When a (100) film of NbWGe2Si2 (about 12 Å thick (on the ordered crystal's own axes)) is calculated with PBEsol, the density of states within about 0.2 eV of the Fermi level is 0.567 states/eV per atom.